Simulation summary

| compound | space group | system | functional | remark | result |
|---|---|---|---|---|---|
| La4N3H3 | P2/m | - | GGA-PBE | doubtful: it includes the strain energy of another functional's geometry | formation energy -1.14 eV/atom |
| Mg2Y Laves phase (10-10) surface | - | film 10.4 angstroms in thickness | PET-MAD-S 1.6 (machine-learned potential) | - | surface energy 0.99 J/m2 |
| Ga4TeSeS2 | P3m1 | neutral S vacancy (site 1 of 2), 32-atom cell, from the pure elements | MACE-MPA-0+D3(BJ) (machine-learned potential) | - | formation energy 3.08 eV |
| delafossite PdCoO2 | R-3m | - | GGA-PBEsol | - | mean Fermi velocity 3.976 10⁵ m/s |